Computed values

At the HSE06 level, Ga2BP3 (space group Cmc21, orthorhombic) (+1.5% uniaxial strain along [010]) shows a calculated energy gap of 1.69 eV.

According to HSE06, ZrPdCuSn intermetallic (space group F-43m, cubic) has a calculated energy gap of 0.00 eV.

According to HSE06, Si2GeSn (space group R3m, rhombohedral) (+2.4% biaxial strain in the (0001) plane) has a calculated energy gap of 0.30 eV.

At the PBEsol+DMFT level, Mo2S2SeTe (space group P3m1, trigonal) shows a calculated energy gap of 0.00 eV.

At the HSE06 level, Au2GeSiS4 (space group Fmm2, orthorhombic) shows a calculated energy gap of 1.79 eV.

Experiment gives S (Fddd) a band gap of 2.6 eV (300 K). At the PBEsol+D3(BJ) level, sulfur (S) (space group C2221, orthorhombic) shows a calculated energy gap of 1.79 eV.

According to DD-RSH-CAM, TlInMo2O8 (thallium indium molybdenum oxide) (space group P-3m1, trigonal) has a calculated energy gap of 7.43 eV.

According to LDA, Hf3Zr2S6Se4 (space group P3m1, trigonal) (at 1 GPa) (remark: doubtful: the gap is so narrow that the bands may be crossed or inverted) has a calculated energy gap of 0.10 eV.

At the rev-vdW-DF2 level, Ti4GaSn intermetallic (space group C2/m, monoclinic) shows a calculated energy gap of 0.00 eV.

At the HSE06 level, ScGe2NbO8 (space group I-4) shows a calculated energy gap of 4.62 eV.

At the HSE06 level, CaLi2 intermetallic (space group Fd-3m, cubic) (on the lattice of CaAl2) shows a calculated energy gap of 0.00 eV.

At the mTASK level, GaPOS3 (space group P1) (+2.4% uniaxial strain along [001]) shows a calculated energy gap of 4.42 eV.